Simulation summary

At the r²SCAN level, Co2CrTe4 (C2/m) shows a net magnetic moment of 0.6 μB/atom. According to r²SCAN, K$_2$NaFeO$_2$ (P4$_2$/mnm) has a net magnetic moment of 0.0 μB/atom. At the HSEsol level, Fr$_2$HfCl$_6$ (P$\bar{3}$m1) shows a net magnetic moment of 0.0 μB/atom. At the r²SCAN level, GdAg$_2$Hg$_4$ (I4/mmm) shows a net magnetic moment of 0.0 μB/atom. According to r²SCAN, EuF2 (P-62m) has a net magnetic moment of 2.3 μB/atom. According to r2SCAN+U, Ca2CuMnO5 (Pmmm) has a net magnetic moment of 0.0 μB/atom. According to r²SCAN, LuNi$_2$Bi (Fm$\bar{3}$m) has a net magnetic moment of 0.0 μB/atom. According to r²SCAN, BaMnBiSb (I4/mmm) has a net magnetic moment of 0.0 μB/atom. At the r2SCAN+rVV10 level, NaLaLu2O5 (Cm) shows a net magnetic moment of 0.0 μB/atom. According to r2SCAN+D4, P$_2$S$_{18}$ (C2) has a net magnetic moment of 0.0 μB/atom. According to r²SCAN, SrMn$_3$O$_4$ (I$\bar{4}$2m) has a net magnetic moment of 0.0 μB/atom. According to r2SCAN+rVV10, Tl2LaBr5 (Pnma) has a net magnetic moment of 0.0 μB/atom. At the PBE level, BaSiOSe$_2$ (P2$_1$2$_1$2$_1$) shows a net magnetic moment of 0.0 μB/atom. According to HSE06, AgBr (C2/m) has a net magnetic moment of 0.0 μB/atom. At the r2SCAN+rVV10 level, Cs2ScInBr6 (P-6m2) shows a net magnetic moment of 0.0 μB/atom. At the r2SCAN+U+rVV10 level, LiVI3 (P6322) shows a net magnetic moment of 0.0 μB/atom. At the r²SCAN level, La2ScAlO6 (R-3) shows a net magnetic moment of 0.0 μB/atom. At the r2SCAN+rVV10 level, LaPtAu (Imma) shows a net magnetic moment of 0.0 μB/atom. At the r2SCAN+U level, wolframite-type magnesium molybdate shows a net magnetic moment of 0.0 μB/atom. According to r2SCAN+rVV10, TaC (tantalum carbide) (P6$_3$/mmc) has a net magnetic moment of 0.0 μB/atom. At the PBE level, Al$_4$Si$_2$C$_5$ (R$\bar{3}$m) shows a net magnetic moment of 0.0 μB/atom. At the r²SCAN level, TlCuF$_3$ (Pm$\bar{3}$m) shows a net magnetic moment of 0.2 μB/atom. According to r²SCAN, CaSc2ZnN (P4/mmm) has a net magnetic moment of 0.1 μB/atom. According to r2SCAN+rVV10, Pt$_2$GaBr$_7$ (C2/m) has a net magnetic moment of 0.0 μB/atom. According to r²SCAN, Cs$_2$SnSbAs (Ima2) has a net magnetic moment of 0.0 μB/atom. At the r2SCAN+rVV10 level, Ba2RhIrN2 (C2/m) shows a net magnetic moment of 0.0 μB/atom. At the r2SCAN+U level, CeYb4O5 (R-3m) (remark: the magnetic order is undecided) shows a net magnetic moment of 0.1 μB/atom. According to r²SCAN, Y$_3$Mg$_2$H$_4$ (I4/mmm) has a net magnetic moment of 0.0 μB/atom. At the PBE level, BaNiSn$_3$ (I4mm) shows a net magnetic moment of 0.0 μB/atom. At the r2SCAN+rVV10 level, BaSnSe2S (Pnma) shows a net magnetic moment of 0.0 μB/atom. According to r²SCAN, AcFe5As3 (P21/m) has a net magnetic moment of 0.9 μB/atom. Measurements on FeCo (Pm-3m) find a saturation moment per atom of 2.4 μB (nearly complete atomic order). At the PBE level, B2 FeCo (Pm$\bar{3}$m) shows a net magnetic moment of 2.3 μB/atom.